Simulation summary

With PBE, we obtain for CaLa2NiO6 (space group P21/c) a magnetic moment per atom of 0.00 μB/atom.

Calculations on La2Ni9Sb (space group Cmmm) with r2SCAN (remark: the magnetic order is undecided) yield a magnetic moment per atom of 0.09 μB/atom.